Simulation summary

## Ni5Ge in P4/mmm
r²SCAN results
elastic shear modulus: 91 GPa
Young's modulus E: 239 GPa

## NaNdBr4 in P2/c, (110)-oriented surface
r2SCAN+rVV10 results
surface energy σ: 0.2 J/m^2